DFT results

alpha-quartz silicon dioxide [P3221], F_{O}–F_{i} center, charge 0, atom: F with 1 Si at 1.59 Å, part of the defect, the lower in binding energy of 2 such / HSE06 ΔSCF on r2SCAN geometries (remark: such values missed their lab check, which had only other elements) / F 1s core-level shift with respect to F_O in the +1 charge state -4.13 eV